Calculated properties

## GaAs doped with cadmium to a concentration of 1.3×10¹⁴ cm⁻³ at a strain of +0.315%
effective-mass theory with HSE06 parameters and dopant level, in ionisation statistics results
dopant freeze-out temperature: 44.4 K